DFT results

compound, symmetry, system, theory, remark, highest zone-center phonon frequency [cm-1], observed
chalcopyrite cadmium silicon arsenide, -, -, B3LYP+SOC, without LO-TO splitting, 372, -
hexagonal GaZnCa, "P63/mmc, no. 194", at 0.5 GPa, DFT (PBEsol), without LO-TO splitting, 211, -
triclinic HgAg2Br2I2, "P1, no. 1", -, PET-OMat-S (machine-learned potential), without LO-TO splitting, 132, -
tetragonal AlCd2AgTe4, "I-42m, no. 121", +3% biaxial strain in the (001) plane, DFT-LDA, without LO-TO splitting, 300, -
rhombohedral Sr2SeTe, "R-3m, no. 166", -, r2SCAN meta-GGA, without LO-TO splitting, 157, -
hexagonal BiAgSr, "P-6m2, no. 187", -, r2SCAN meta-GGA, without LO-TO splitting, 141, -
tetragonal SnPt2Rh, "P4/mmm, no. 123", -2.4% uniaxial strain along [110], HSE06 hybrid DFT, without LO-TO splitting, 216, -
trigonal Sn2STe3, "P-3m1, no. 164", -, r2SCAN+rVV10, without LO-TO splitting, 267, -
triclinic PbCaCl2I2, "P-1, no. 2", -, rVV10, without LO-TO splitting, 227, -
tetragonal InAgHg2Se4, "I-42m, no. 121", -, DFT (PBEsol), without LO-TO splitting, 198, -
monoclinic LuH2Se2Cl, "P21/m, no. 11", -, HSE06 hybrid DFT, without LO-TO splitting, 2427, -
SrCuSbF, P4/nmm, -, HSE06 hybrid DFT, without LO-TO splitting, 299, -
orthorhombic HgPb2S3, "Cmcm, no. 63", -, PET-MAD-S 1.6 (machine-learned potential), without LO-TO splitting, 265, -
gittinsite (ZrCaSi2O7), -, -, DFT (PBEsol), without LO-TO splitting, 1017, -
orthorhombic PdRbCsH4, "Pmmm, no. 47", -, SevenNet-l3i5 (machine-learned potential), without LO-TO splitting, 1817, -
tetragonal Al3Ru4W, "I4/mmm, no. 139", -1.5% uniaxial strain along [100], MACE-MPA-0 (machine-learned potential), without LO-TO splitting, 332, -
rhombohedral Hg2Mg3O5, "R-3m, no. 166", -, PET-OMat-S (machine-learned potential), without LO-TO splitting, 518, -
monoclinic Cu4Ca2Te3Se, "Cm, no. 8", at 3 GPa, r2SCAN meta-GGA, without LO-TO splitting, 222, -
Hg4ZnSSe4, R3m, -, MACE-MPA-0 (machine-learned potential), without LO-TO splitting, 237, -
cubic KTO, -, +3.6% shear strain between [110] and [001], r2SCAN meta-GGA, without LO-TO splitting, 547, "unstrained KTaO3 (cubic perovskite, Pm-3m): highest zone-centre phonon 838 cm⁻¹ (295 K, infrared reflectance)"
rhombohedral Y2MgTe4, "R-3m, no. 166", on the lattice of MgBi2Te4, r2SCAN+D3(BJ), without LO-TO splitting, 237, -
monoclinic AuLiP2, "C2/m, no. 12", -, DFT (PBEsol), without LO-TO splitting, 484, -
monoclinic scandium dioxide, "C2/m, no. 12", -, HSE06 hybrid DFT, without LO-TO splitting, 1044, -
Mg6SeTe5, R3, +2% biaxial strain in the (10-10) plane, DFT (PBEsol), without LO-TO splitting, 269, -
rhombohedral NiYNS, "R-3m, no. 166", -, rVV10, without LO-TO splitting, 557, -
rhombohedral Ga2PSb, "R3m, no. 160", -1.2% biaxial strain in the (0001) plane, DFT (PBEsol), without LO-TO splitting, 354, -
TiSnTe4, P2221, -, DFT (PBEsol), without LO-TO splitting, 280, -
tetragonal Pd3Pt4Si, "I4/mmm, no. 139", -, DFT (PBEsol), without LO-TO splitting, 254, -
tetragonal IrV8, "I4/mmm, no. 139", -, MACE-MPA-0 (machine-learned potential), without LO-TO splitting, 287, -
rhombohedral Zn4Cd3Se7, "R3m, no. 160", -2% biaxial strain in the (0001) plane, HSE06 hybrid DFT, without LO-TO splitting, 245, -
SnGe4SSe4, R3m, -2% uniaxial strain along [0001], SevenNet-l3i5 (machine-learned potential), without LO-TO splitting, 252, -
L21 AlRu2Nb, -, "+1.5% biaxial strain in the (001) plane, other dimensions held", r2SCAN meta-GGA, without LO-TO splitting, 297, -